Computed values

We ran PBEsol on Ti4CN3 (space group #166) ((0001) plane strained biaxially by +1.5%) and found that its strain normal to the (0001) plane is -0.939 %. When SnPb3SSe2Te (space group Fmmm) is calculated with PET-OMat-S (machine-learned potential), the highest zone-centre vibration of the computed cell is 159.1 cm⁻¹ and the energy relative to the Pmmm order is 3.454 meV/atom. We ran PBE on Y2In3N5 (space group I4/mmm) (remark: doubtful: the gap is so narrow that the bands may be inverted) and found that its mean electron mass is 0.09 electron masses. We ran PBEsol on TlGaBi2 (space group #123) and found that its density is 10.39 g/cm³, its mean distance to the nearest neighbour is 3.332 Å, its lattice constant a is 4.712 Å, its lattice constant c is 4.980 Å and its mean distance from the Ga site to its 12 nearest neighbours is 3.396 Å.